1T-TiTe$_{2}$ [P$\bar{3}$m1, No. 164], Au-on-Ti substitution (AuTi), 1 out of 9 by rev-vdW-DF2 -> near-Fermi-level density of states (DOS, window half-width ≈ 0.4 eV) 0.570 states/eV per atom
monoclinic Ba$_{2}$CoSi$_{2}$O$_{7}$, F-on-O substitution (FO) (site 2 of 4), 1 out of 28 by r2SCAN -> net spin magnetization integrated over the cell 11 Bohr magnetons, maximum atom-resolved spin moment 2.554 Bohr magnetons
Ga2 Ni5 Pt1 [I4/mmm, No. 139], neutral Ni-site vacancy (VNi) (next to 4 Ga, 6 Ni and 2 Pt), 32-atom supercell, elemental reference states by r2SCAN+rVV10 (remark: doubtful: it includes the strain energy of another functional's geometry) -> formation energy 1.5 eV
AgHg2GaSeS3 [Cm] by PET-OMat-S (machine-learned potential) -> K$_{0}$ 51 GPa
Mo1 Pt3 [Pmmm, No. 47], (110) surface plane, film 4.5 angstroms in thickness by HSEsol (remark: doubtful: it includes the strain energy of another functional's geometry) -> surface energy 2.1 J m⁻²
Mg$_{2}$Ni$_{3}$Si Laves phase, neutral Mg on the Ni site (MgNi), 24-site supercell by r2SCAN -> near-Fermi-level density of states (DOS, window half-width ≈ 0.4 eV) 0.401 states/eV per atom
P3 Rb2 [Fmmm, No. 69], neutral F interstitial defect (F$_{i}$), 30-atom simulation cell, P-rich chemical potentials by PBEsol -> formation energy -3.1 eV
TaW3S6Se2 [Pmm2], As substituting for Se, 1 in 4 by r2SCAN+D3(BJ) -> cell parameter a 3.237 angstrom, cell length b 12.52 angstrom, c lattice constant 5.607 angstrom, average distance from the dopant site to its 3 nearest neighbors 2.543 angstrom, volume change per atom -0.104 %
B4 Fe5 Ni3 [Amm2, No. 38] by HSE06 -> near-Fermi-level density of states (DOS, window half-width ≈ 0.4 eV) 0.323 states/eV per atom, spin polarization near the Fermi level -33.20 %, maximum atom-resolved spin moment 3.054 Bohr magnetons
As1 In8 P6 Sb1 [Amm2, No. 38], neutral In-site vacancy (VIn) (next to 1 As, 2 P and 1 Sb), 32-atom supercell, elemental reference states by MACE-MPA-0 (machine-learned potential) -> formation energy 2.0 eV
Cd2SnSe3S [Cm] by PBEsol -> volume per atom 28 Å^3/atom
BaVS3, (110) film, about 11 Å thick, with Te for the outermost S by vdW-DF-cx -> magnetic moment per atom 0.1 μB per atom
Ir2 Mo1 [Pnma, No. 62], Pt-on-Ir substitution (PtIr) (site 2 of 2), 1 out of 16 by r2SCAN -> cell parameter a 4.782 angstrom, cell length b 4.383 angstrom, c lattice constant 8.340 angstrom, average distance from the dopant site to its 12 nearest neighbors 2.753 angstrom, volume change per atom 0.249 %
Pt12Ni3Cu [P4/mmm], Ag substituting for Pt (site 3 of 5), 8.33% Ag by LDA (remark: doubtful) -> net spin magnetization integrated over the cell 2.322 Bohr magnetons
TaWCr2 [Fm-3m], neutral Cr vacancy, 32-atom cell, from the pure elements by BEEF-vdW -> formation energy 2.7 eV
La2 Ni1 O6 Zn1 [R$\bar{3}$, No. 148], (11$\bar{2}$0) surface plane, film 8.2 angstroms in thickness by CHGNet 0.3.0 (machine-learned potential) -> surface energy 0.7 J m⁻²
TlPO4 [Cmcm], In substituting for Tl, 1 in 6 by HSEsol -> calculated width of the largest electronic gap close to E$_{F}$ 2.675 eV, calculated occupied-unoccupied gap 2.675 eV
Ba1 Sc1 Zn2 [P4/mmm, No. 123], (110) surface plane, film 7.5 angstroms in thickness by PBEsol -> near-Fermi-level density of states (DOS, window half-width ≈ 0.2 eV) 1.038 states/eV per atom
Ge3 Y5 [P6$_{3}$/mcm, No. 193], Pd-on-Ge substitution (PdGe), 1 out of 12 by MACE-MPA-0 (machine-learned potential) -> substitutional energy 0.9 eV
Cu1 Ga1 Ir1 Zn1, film with its surfaces parallel to the (100) planes, thickness ~10 Å, Au replacing the outermost Cu atoms by HSE06 -> workfunction 4.6 eV
ScO [R-3m], (11-20) surface, 8.2 Å film by N12 -> workfunction 2.5 eV
Al2 Mo1 Ni9 [P4/mmm, No. 123], Mn-on-Ni substitution (MnNi) (site 4 of 4), dopant: Mn, 11.1% by r2SCAN -> near-Fermi-level density of states (DOS, window half-width ≈ 0.4 eV) 0.652 states/eV per atom, spin polarization near the Fermi level -30.60 %, net spin magnetization integrated over the cell 2.711 Bohr magnetons, maximum atom-resolved spin moment 2.913 Bohr magnetons
Pb3Sn3SSe5 [P3m1], In substituting for Sn (site 2 of 3), 1 in 12 by r2SCAN (remark: doubtful) -> substitutional energy -0.1 eV
Ca2RhZn3 [R-3m], neutral Rh-on-Ca antisite, 24-atom cell, from the pure elements by r2SCAN -> formation energy 0.3 eV